| Compound | Symmetry | Case | Method | Remark | Result |
|---|---|---|---|---|---|
| indium aluminum oxide InAlO$_3$ | Cm, no. 8 | In$_{\mathrm{Al}}^{0}$ defect (6-fold site), 30-atom cell, from the pure elements | r²SCAN | - | formation energy 3.67 eV |
| tantalum tungsten molybdenum nitride TaW$_2$MoN$_4$ | P3m1, no. 156 | - | WC | doubtful: it includes the strain energy of another functional's geometry | formation energy per atom -0.83 eV per atom |